1. wurtzite Al0.86B0.14N(0001) capacitor with short-circuited Ta(111) electrodes, 8 cation planes thick, ordered alloy with zigzag chains of the rarer cation, bcc Ta strained to fit the film, single domain, planes counted from the interface that the polarization points away from: r2SCAN+rVV10 (remark: not checked against measurements; an electrode reconstructed; an interface reacted) mean cation Bader charge in cation plane 7 2.36 e, mean cation Bader charge in cation plane 8 1.91 e
2. a shorted capacitor of polar (Pca21) ZrO2 (001) between Mo(110) electrodes, 8 cation planes thick, bcc Mo strained to fit the film, abrupt single-domain model, polarization counted from cubic fluorite, with 1/2 O added and 1/2 H added for each outermost cation at its top interface, polarized away from the top interface, planes counted from the interface that the polarization points away from: r2SCAN+rVV10 (remark: not checked against measurements) mean cation Bader charge in cation plane 7 2.67 e, mean cation Bader charge in cation plane 8 2.26 e
3. polar Pca2_1 Hf0.5Zr0.5O2(001) slab between the (110) faces of two molybdenum electrodes shorted together, 8 cation monolayers, chemically ordered alloy, epitaxially strained bcc Mo, ideal abrupt monodomain, nonpolar reference cubic fluorite, P up from the bottom to the top electrode, single interstitial H between cation planes 3 and 4 (from the bottom), one per 79 Å² of cell area, charge-neutral, planes counted from the interface P points away from (the bottom): r2SCAN+rVV10 (remark: not checked against measurements) mean cation Bader charge in cation plane 7 2.66 e, mean cation Bader charge in cation plane 8 2.25 e
4. (001)-oriented polar orthorhombic Hf0.5Zr0.5O2 (space group Pca2_1) between short-circuited titanium-terminated TiN(111) electrodes, 8 cation planes thick, ordered alloy, rock-salt TiN strained to fit the film, abrupt single-domain model, polarization counted from cubic fluorite, with Ta in place of all the outermost cations and 1/2 O added for each outermost cation at its top interface, polarized toward the top interface, planes counted from the interface that the polarization points away from: r2SCAN+rVV10 (remark: not checked against measurements) mean cation Bader charge in cation plane 7 2.66 e, mean cation Bader charge in cation plane 8 2.05 e